{"formula": "orthorhombic MgHfN₂ (magnesium hafnium nitride)", "sg": "Pnma, no. 62", "case": "300 K", "xc": "r²SCAN", "lattice heat conductivity [W/(m·K)]": 23, "isotope-pure lattice thermal conductivity (LTC) [W/(m·K)]": 23, "κ_lat (grain size 100 nm) [W/(m·K)]": 9.4, "lattice thermal diffusivity (D_lat) [mm²/s]": 9.7, "ρc_v [MJ/(m³ K)]": 2.37, "heat-capacity-weighted relative anharmonic linewidth (% of phonon frequency)": 0.99}
{"formula": "tetragonal Bi₂PdO₄ (bismuth palladium oxide)", "sg": "P4/ncc, no. 130", "case": "600 K", "xc": "r²SCAN", "lattice heat conductivity [W/(m·K)]": 2.6, "isotope-pure lattice thermal conductivity (LTC) [W/(m·K)]": 2.6, "κ_lat (grain size 100 nm) [W/(m·K)]": 2.0, "lattice thermal diffusivity (D_lat) [mm²/s]": 1.0, "ρc_v [MJ/(m³ K)]": 2.47, "heat-capacity-weighted relative anharmonic linewidth (% of phonon frequency)": 4.8}